| crystal | system | method | shortest bond from adsorbate C to surface Hf [Å] | shortest bond from adsorbate H to surface Hf [Å] | shortest bond from adsorbate B to surface O [Å] | largest change in B-C bond length on adsorption [Å] | largest change in C-H bond length on adsorption [Å] |
|---|---|---|---|---|---|---|---|
| BMe3 adsorbed on hydroxylated monoclinic HfO2(-111), with 2.3 terminal OH and 2.3 bridging OH per nm² | coverage 0.76 per nm², intact | r2SCAN+rVV10 | 2.90 | 2.34 | 1.64 | 0.057 | 0.014 |